First-principles data

| compound | space group | functional | remark | net moment [μB/atom] | measured |
|---|---|---|---|---|---|
| Li2FeVO4 | C2221 | r2SCAN | - | 0.0 | - |
| calcium ferrite-type AlNaSiO4 | - | r2SCAN | - | 0.0 | - |
| Sc2W7In | P4/nmm | PBE | - | 0.0 | - |
| CrMgRb2Cl6 | P4/mmm, tetragonal | r2SCAN+U+rVV10 | the magnetic order is undecided | 0.4 | - |
| MgLa2Sb4 | P4/nmm, tetragonal | r2SCAN | - | 0.0 | - |
| TaYSiO6 | P-1, triclinic | PBE | - | 0.0 | - |
| Ni17Lu2 | R-3m, rhombohedral | r2SCAN | - | 0.5 | Ni17Lu2 (P63/mmc): saturation moment per atom 0.263 μB (possible nickel contamination, not corrected) |
| Ag2K2F9 | Cm, monoclinic | r2SCAN | the magnetic order is undecided | 0.1 | - |
| CdYLiAs2 | P3m1, trigonal | HSE06 | - | 0.0 | - |
| SnNi3Li3Ge | R3m, rhombohedral | r2SCAN | - | 0.0 | - |
| TlCl2 | P4_2/mnm, tetragonal | r2SCAN | - | 0.0 | - |
| HgLu2Se4 | Fd-3m, cubic | r2SCAN+rVV10 | - | 0.0 | - |
| PbK3Sb3 | Cm, monoclinic | r2SCAN+rVV10 | - | 0.0 | - |
| SrP2N4 | I-4, tetragonal | r2SCAN | - | 0.0 | - |
| palmierite-type Sr3P2O8 | - | HSE06 | - | 0.0 | - |
| NbTlO4 | P2/c, monoclinic | r2SCAN | - | 0.0 | - |
| Na4P2S7 | C2, monoclinic | r2SCAN+rVV10 | - | 0.0 | - |
| K2MnBi2 | Ibam | r2SCAN | - | 0.6 | - |
| V3Sc2Si4 | P2_1/c, monoclinic | PBE | - | 0.0 | - |
| CsKZrF6 | F-43m | r2SCAN0 | - | 0.0 | - |
| Ta2Nd3N6 | I4/mmm, tetragonal | PBE | 4f moments left out | 0.0 | - |
| ZnS2O7 | C2, monoclinic | r2SCAN | - | 0.0 | - |
| W2NCl8 | P-1 | r2SCAN+rVV10 | the magnetic order is undecided | 0.1 | - |
| K2Co2O5 | Aea2 | r2SCAN+U | - | 0.0 | - |